Task: estimate the WC result for the zirconium sulfide ZrS2 (space group Pca2_1, orthorhombic) (remark: doubtful: it includes the strain energy of another functional's geometry).
Answer: structural energy difference relative to the Fm-3m form -186.2 meV/atom